Pd3NbMg2 in No. 123, (1 1 0) surface plane, 6.2 Å thick film
functional: PBEsol
density of electronic states g(E) within roughly 0.2 eV on either side of the Fermi level: 0.555 states/eV per atom

ScAg2Zn in P4mm, (110) surface, 11.7 Å film
functional: r²SCAN+D3(BJ)
density of electronic states g(E) within roughly 0.2 eV on either side of the Fermi level: 0.543 states/eV per atom

NbRu5 in Cmmm, (100) surface, 5.7 Å film
functional: optB86b-vdW
density of electronic states g(E) within roughly 0.2 eV on either side of the Fermi level: 1.624 states/eV per atom

U2Fe2Sn in P4/mbm, (100) surface, 7.2 Å film
functional: SOGGA
density of electronic states g(E) within roughly 0.2 eV on either side of the Fermi level: 1.763 states/eV per atom
spin polarization P close to the Fermi level: 21.60 %
largest single-site spin moment (m_max): 1.468 μB

Ag4PdMg5, film, in (101) orientation,, thickness ≈ 13 Å, indexed as {510} in the underlying cubic cell
functional: HSE06
density of electronic states g(E) within roughly 0.2 eV on either side of the Fermi level: 0.273 states/eV per atom

V2CAs2 in No. 166, 2D form, 1L
functional: vdW-DF-cx
density of electronic states g(E) within roughly 0.2 eV on either side of the Fermi level: 0.699 states/eV per atom

Ag5MgCa in No. 119, (1 0 0) surface plane, 3.5 Å thick film
functional: MGGAC
remark: doubtful
density of electronic states g(E) within roughly 0.2 eV on either side of the Fermi level: 0.306 states/eV per atom

Zn2PdMg4, film, in (0001) orientation,, about 7 Å thick, orientation given in the ordered crystal's axes, with cadmium in place of the outermost magnesium
functional: LDA
density of electronic states g(E) within roughly 0.2 eV on either side of the Fermi level: 0.404 states/eV per atom

YNi2Cu in R-3m, (11-20) surface, 6.1 Å film
functional: PBEsol
density of electronic states g(E) within roughly 0.2 eV on either side of the Fermi level: 0.761 states/eV per atom

CuNi2W in No. 123, (1 1 0) surface plane, 3.8 Å thick film
functional: r2SCAN
density of electronic states g(E) within roughly 0.2 eV on either side of the Fermi level: 1.014 states/eV per atom

InTa4 in No. 87, (0 0 1) surface plane, 5.2 Å thick film
functional: HSE06
remark: doubtful
density of electronic states g(E) within roughly 0.2 eV on either side of the Fermi level: 0.669 states/eV per atom

InTa3 in No. 123
functional: PBEsol
density of electronic states g(E) within roughly 0.2 eV on either side of the Fermi level: 0.556 states/eV per atom
mean Fermi velocity ⟨vF⟩: 3.684 10⁵ m/s
GH: 80.20 GPa
isotropic Young's modulus in the Voigt–Reuss–Hill (VRH) scheme: 207.8 GPa
C11: 255.2 GPa
C12: 151.8 GPa

Y4IrAg3 in P4/mmm
functional: vdW-DF-C09
density of electronic states g(E) within roughly 0.2 eV on either side of the Fermi level: 0.768 states/eV per atom

SbSe2 in No. 164
functional: HISS
density of electronic states g(E) within roughly 0.2 eV on either side of the Fermi level: 0.449 states/eV per atom
mean Fermi velocity ⟨vF⟩: 5.569 10⁵ m/s

Pd2RuSc3 in No. 123
functional: vdW-DF3-opt2
density of electronic states g(E) within roughly 0.2 eV on either side of the Fermi level: 0.530 states/eV per atom

Pd2Nb, film, in (110) orientation,, roughly 9 Å in thickness, outermost Nb sites occupied by Hf
functional: vdW-DF3-opt1
density of electronic states g(E) within roughly 0.2 eV on either side of the Fermi level: 0.614 states/eV per atom

Mo, film, in (001) orientation,, ≈8-Å-thick layer
functional: r2SCAN
density of electronic states g(E) within roughly 0.2 eV on either side of the Fermi level: 0.812 states/eV per atom

Zn4NiMg5 in No. 123
functional: WC
density of electronic states g(E) within roughly 0.2 eV on either side of the Fermi level: 0.334 states/eV per atom

La2Sb in No. 62, (1 1 0) surface plane, 8.1 Å thick film
functional: PBEsol
density of electronic states g(E) within roughly 0.2 eV on either side of the Fermi level: 1.289 states/eV per atom

SrN in No. 12, (0 0 1) surface plane, 6.6 Å thick film
functional: BEEF-vdW
density of electronic states g(E) within roughly 0.2 eV on either side of the Fermi level: 0.861 states/eV per atom

ScRuIn, (10-10) film, about 11 Å thick (on the ordered crystal's own axes), with Ge for the outermost In
functional: HSE06
density of electronic states g(E) within roughly 0.2 eV on either side of the Fermi level: 0.502 states/eV per atom

AlRu3Ta4 in No. 123, (1 1 0) surface plane, 4.2 Å thick film
functional: r²SCAN+D3(BJ)-ATM
density of electronic states g(E) within roughly 0.2 eV on either side of the Fermi level: 0.943 states/eV per atom

In2PtRhBa in No. 129, (1 0 0) surface plane, 9.3 Å thick film
functional: r²SCAN+SOC
density of electronic states g(E) within roughly 0.2 eV on either side of the Fermi level: 0.412 states/eV per atom

ZrTiAs2Te2 in Imm2, (100) surface, 5.4 Å film
functional: r2SCAN
density of electronic states g(E) within roughly 0.2 eV on either side of the Fermi level: 0.580 states/eV per atom

In6La5Sr in No. 71, (1 0 0) surface plane, 8.3 Å thick film
functional: PBEsol
density of electronic states g(E) within roughly 0.2 eV on either side of the Fermi level: 1.292 states/eV per atom

BaCuCrAs2 in I-4m2
functional: r2SCAN
density of electronic states g(E) within roughly 0.2 eV on either side of the Fermi level: 0.385 states/eV per atom
spin polarization P close to the Fermi level: 99.88 %
largest single-site spin moment (m_max): 3.008 μB

InAuMg, film, in (110) orientation,, roughly 9 Å in thickness, outermost Au sites occupied by Hg
functional: r2SCAN
density of electronic states g(E) within roughly 0.2 eV on either side of the Fermi level: 0.451 states/eV per atom

L21 SnPd2Mn
functional: HSE06
density of electronic states g(E) within roughly 0.2 eV on either side of the Fermi level: 0.303 states/eV per atom
spin polarization P close to the Fermi level: -6.85 %
largest single-site spin moment (m_max): 4.490 μB
measured: ordered moment 4.2 μB (for Mn)

Sn3AuSb in No. 14, (0 1 0) surface plane, 6.7 Å thick film
functional: rev-vdW-DF2
density of electronic states g(E) within roughly 0.2 eV on either side of the Fermi level: 0.375 states/eV per atom

eta-Ti3N2 in R-3m, (11-20) surface, 6.0 Å film
functional: r2SCAN
density of electronic states g(E) within roughly 0.2 eV on either side of the Fermi level: 0.750 states/eV per atom

Ni2Zr2Sc in No. 127, (1 0 0) surface plane, 7.3 Å thick film
functional: r2SCAN
density of electronic states g(E) within roughly 0.2 eV on either side of the Fermi level: 0.970 states/eV per atom

Pt3Zn2 in R-3m, (0001) surface, 10.6 Å film
functional: HSE06
density of electronic states g(E) within roughly 0.2 eV on either side of the Fermi level: 0.395 states/eV per atom